First-principles data

We ran r²SCAN on Sm3Ge2Si2 (#71) and found that its incompressibility is 86 GPa.